DFT results

| Compound | Space group | Case | Method | Remark | Result |
|---|---|---|---|---|---|
| monoclinic Nb4Co3Ir | Pm | - | r²SCAN | - | calculated band gap 0.00 eV |
| tetragonal Ca5Ga | P4/mmm | (110) slab, 10.6 Å thick film | vdW-DF3-opt2 | doubtful: it includes the strain energy of another functional's geometry | surface energy 0.59 J/m² |